First-principles data

r2SCAN+rVV10 predicts that tetrakis(ethylmethylamido)hafnium adsorbed on amorphous Si3N4 with 4.3 NH2 and 4.3 NH per nm² (2.33 nm² cell) (remark: one patch of a glass that a learned potential made; the slab has a lower form) has a shortest distance from the molecule's Hf to the surface's N of 2.60 Å, a shortest distance from the molecule's N to the surface's H of 2.13 Å and a net Bader charge of the adsorbed molecule of -0.02 e.